Computed values

- Cs2EuCl5 in Pnma, orthorhombic: r²SCAN+rVV10 mean Bader atomic volume of cesium 38.6 Å³, mean Bader atomic volume of europium 16.8 Å³, mean Bader atomic volume of chlorine 34.3 Å³